Calculated properties

rutile SnO2 (P42/mnm), (001) surface, 4.8 Å film by DFT-PBEsol → electron affinity 5.76 eV [experiment: SnO2 (P42/mnm): electron affinity 4.8 eV]
Hf1 N4 Si2 (Pm), neutral V_N defect (site 2 of 8), 28-atom cell, from the pure elements by rSCAN (remark: doubtful: it includes the strain energy of another functional's geometry) → formation energy 3.69 eV